{"compound": "pristine RuAl(110)", "system": "surface Ru atom (bonded to H, 6 Al and 4 Ru; 0.1 Å above the adsorbate-free surface's top heavy atom; one of 2 alike) beside intact adsorbed GaEt3, areal coverage of 1.00 per square nanometer", "method": "r²SCAN on r²SCAN+rVV10 geometries", "remark": "partly dissociated, with a bond stretched by over 18%; at best metastable, as a reacted form is lower", "initial-state Bader charge of Ru (no core hole) [e]": -1.70, "Bader atomic charge q(Ru) in the core-hole final state, hole charge counted [e]": -1.53, "CLS_max − CLS_min for Ru 3d5/2 over like atoms (initial state) [eV]": 0.07}
{"compound": "zinc-blende GaAs", "space_group": "F-43m", "system": "Cl on As's site, neutral, Cl relaxed off the site, 1e20 defects/cm³", "method": "PBEsol (partly with r²SCAN force constants) + T-matrix and Boltzmann transport", "remark": "the same calculation in r2SCAN missed its lab check; rough, as an atom is too loosely held to be harmonic", "average rate of phonon scattering by defects at 0.5 THz [ns⁻¹]": 0.91, "average rate of phonon scattering by defects at 1 THz [ns⁻¹]": 72, "average rate of phonon scattering by defects at 1.5 THz [ns⁻¹]": 130, "average rate of phonon scattering by defects at 2 THz [ns⁻¹]": 83, "average rate of phonon scattering by defects at 3 THz [ns⁻¹]": 71, "average rate of phonon scattering by defects at 4 THz [ns⁻¹]": 160}
{"compound": "Co(0001) (clean surface)", "system": "ordered monolayer of the phosphonic acid C12H27O3P (R-PO(OH)2 → RPO3* + H2, R = dodecyl), surface density 3.17 molecules per nm², 1 in each cell", "method": "r²SCAN+rVV10 on rev-vdW-DF2 geometries", "remark": "not checked against measurements", "SAM formation energy per molecule vs the unfunctionalized surface and gas-phase precursor (negative if exothermic) [eV]": -2.21, "work function Φ of the uncoated substrate [eV]": 5.11}
{"compound": "hexagonal Ti2AlC", "space_group": "P6_3/mmc, hexagonal", "system": "cobalt hopping between interstitial positions", "method": "PBEsol on r²SCAN geometries", "magnetic moment of Co in the lowest-energy state [μB]": 0.0}
{"compound": "H-covered Si(001)-2×1", "system": "reaction H* + H* → H2(g) (recombinative desorption) with one atom from each of two neighbouring top atoms that aren't dimerised (GeH-H and GeH-H), 2.36 nm² surface cell", "method": "transition-state theory on rev-vdW-DF2//r²SCAN+rVV10", "remark": "r2SCAN+rVV10 missed its lab check on barriers; a lower path may exist", "decadic logarithm of the kinetic constant for passing over the barrier, k in s⁻¹, at 400 °C": 0.8, "decadic logarithm of the kinetic constant for passing over the barrier, k in s⁻¹, at 600 °C": 4.2, "decadic logarithm of the kinetic constant for passing over the barrier, k in s⁻¹, at 800 °C": 6.4, "decadic logarithm of the kinetic constant for passing over the barrier, k in s⁻¹, at 1000 °C": 7.9}
{"compound": "SiO2/Si3N4 stack", "system": "Si atom (bonded to 3 O at 1.70 to 1.74 Å; 1.7 Å from the defect's centre; 1.7 Å into the amorphous SiO2 from the interface) at an O vacancy (charge -1; spin moment 1 μB; 2.7 Å into the amorphous SiO2 from the interface) in a stack", "method": "PBEsol ΔSCF on HSE06 geometries", "remark": "atoms' shifts narrowly missed their lab check; one small model of the interface; the mean of any spin-split line; the frozen core made Si's shifts 12% too large in test molecules", "change in the same atom's Si 2p binding energy on introducing the defect [eV]": -3.06}
{"compound": "dried a-SiO2 with strained, exposed Si atoms and 1.4 free OH groups per nm²", "system": "Si atom (in Cl3Si; bonded to 3 Cl, and to O of the surface) of reacted SiCl4 (split into Cl3Si (on O) and Cl (on Si)), areal coverage of 0.69 per square nanometer", "method": "r²SCAN+rVV10", "remark": "one small patch, and a learned potential made the glass; the surface is metastable, as it has a lower form; other products may be lower", "smallest bond length d(Si–Cl) [Å]": 2.02, "maximum Si–Cl bond length [Å]": 2.03, "interatomic distance of the Si-O bond (adsorbate to substrate) [Å]": 1.60, "height above the topmost non-hydrogen atom of the adsorbate-free surface [Å]": 0.5}
{"compound": "m-ZrO2", "system": "interstitial zirconium (Zr_i), charge +1, spin 1/2, about C1 symmetry, nucleus: Zr with 7 O at 2.13 to 2.44 Å and 2 Zr at 2.57 to 2.76 Å, part of the defect and with the most spin", "method": "r²SCAN on HSE06 geometries", "remark": "hardly checked against measurements for such a metal; much of the isotropic part may be the PAW potential's error; the isotropic part is numerically unsure by about 3 MHz; the orbital term is left out, and may be large; the isotropic part lacks core polarization; in a test radical the isotropic part was over 25% off the all-electron value", "a_iso(⁹¹Zr) [MHz]": -43.0}
{"compound": "OH-terminated m-HfO2(-111) (terminal OH: 2.3 nm⁻², bridging OH: 2.3 nm⁻²)", "system": "surface Hf atom (bonded to 7 O; 1.8 Å below the adsorbate-free surface's top heavy atom) beside reacted SiMe3(OMe) (split into C3H9Si (on O) and CH3O (on Hf)), areal coverage of 0.76 per square nanometer", "method": "r²SCAN+rVV10", "remark": "other products may be lower", "smallest bond length d(Hf–O) [Å]": 2.06, "maximum Hf–O bond length [Å]": 2.30}
{"compound": "cyclo-CH2CH2CHCHCH adsorbed on Mo(321)", "method": "r²SCAN+rVV10//rev-vdW-DF2", "remark": "the same calculation in rev-vdW-DF2 missed its lab check", "formation energy referenced to gas-phase CH4 and H2 [eV]": 3.46}
{"compound": "NH2/NH-terminated amorphous Si3N4 (4.3 NH2/nm², 4.3 NH/nm²)", "system": "HfCl4 adsorbed on a full inhibitor layer of butylamine (bound by BuNH2 → C4H11N*; 1.7 per nm²), 1.16 nm² supercell", "method": "transition-state theory on rev-vdW-DF2//r²SCAN+rVV10", "remark": "not checked against measurements; one patch of a glass that a learned potential made; the slab has a lower form; with estimated vibrations", "Arrhenius desorption activation energy of the intact molecule at 250 °C [eV]": 2.09, "common logarithm of k_des in s⁻¹ for the molecularly adsorbed species leaving intact at 150 °C": -6.1, "common logarithm of k_des in s⁻¹ for the molecularly adsorbed species leaving intact at 250 °C": -1.3, "common logarithm of k_des in s⁻¹ for the molecularly adsorbed species leaving intact at 350 °C": 1.9}
{"compound": "W(110) with 0.9×10¹⁴ cm⁻² F adsorbed on the terrace", "system": "etch step *WF + *F → WF2(g) (the W is an adatom, and takes F from the terrace), 1.13 nm² surface cell", "method": "rev-vdW-DF2//r²SCAN+rVV10", "remark": "not checked against measurements; its electronic state is in doubt", "ΔE_rxn including desorption of the products [eV]": 5.97, "E_des of the gaseous product [eV]": 6.21}
{"compound": "ligand-exchange reaction CpNi(allyl) + AlH(CH3)2 → CpNiH + Al(CH2CHCH2)(CH3)2 in the gas phase", "method": "collision-limit rate theory on PW6B95-D3(BJ)//ωB97X-D3(BJ)", "remark": "not checked against measurements; no saddle was found, and the real rate may be far lower; needs a change of spin, so may be far slower", "base-10 logarithm of an upper bound to the triplet-path bimolecular rate constant in cm³ molecule⁻¹ s⁻¹ at 100 °C in the high-pressure limit": -18.4, "base-10 logarithm of an upper bound to the triplet-path bimolecular rate constant in cm³ molecule⁻¹ s⁻¹ at 200 °C in the high-pressure limit": -16.0, "base-10 logarithm of an upper bound to the triplet-path bimolecular rate constant in cm³ molecule⁻¹ s⁻¹ at 300 °C in the high-pressure limit": -14.5, "base-10 logarithm of an upper bound to the triplet-path bimolecular rate constant in cm³ molecule⁻¹ s⁻¹ at 400 °C in the high-pressure limit": -13.4}
{"compound": "Ru(0001), with a full layer of H in fcc hollows", "system": "N atom (in C9H24NO3Si, which has no bond to the surface; bonded to 3 H and C; donating an H bond to O) of reacted (3-aminopropyl)triethoxysilane (turned into C9H24NO3Si (with H from the slab, with no bond to the surface)), coverage 0.63 per nm²", "method": "RPBE ΔSCF on r²SCAN+rVV10 geometries", "remark": "its lab check passed, but had no case like this; other products may be lower; a charge-transfer final state, so the main line may lie higher", "N 1s XPS peak position on a Fermi-referenced binding-energy scale calibrated with one measured line [eV]": 401.96}
{"compound": "rutile TiO2 with 2 Y for Ti and 1 O vacancy in 8 formula units", "system": "lowest arrangement found, (110) film clamped to the lattice of IrO2, space group Cm, the ideal rutile cell's axes a ≤ b, single domain at 0 K and fixed strain", "method": "r²SCAN+rVV10 with PBEsol's Born charges and ε∞", "remark": "this method missed its lab check; the rutile cell is partly reconstructed; functionals disagree on how polar it is; for one orientation of the dopants; the cell is polar, so this may be a frozen ferroelectric's response; r2SCAN+rVV10 missed a lab check of how strain shifts anatase's soft mode; undoped rutile TiO2 comes out much too soft", "out-of-plane polarization change ΔP⊥ under a field of 1 MV/cm applied in the softer sense [μC/cm²]": 1.32, "dielectric energy storage density under 1 MV/cm perpendicular to the film for the softer field sign [J/cm³]": 0.65}
{"compound": "am-InGaZnO4", "system": "Ga atom (with a share of the trapped electrons; neighbours O at 1.87, 1.90 and 1.93 Å; nearest metal Zn at 2.62 Å; 1.82 Å from the defect) at an O vacancy (charge 0; the missing O was bonded to 1 Ga and 3 Zn; nearest metals Zn at 1.7 Å, Zn at 1.8 Å, Ga at 1.8 Å, Zn at 2.6 Å and In at 3.4 Å)", "method": "DFT (r2SCAN)", "remark": "such values missed their lab check; a learned potential made the glass", "⁷¹Ga C_Q [MHz]": -16.1, "EFG asymmetry parameter η": 0.26}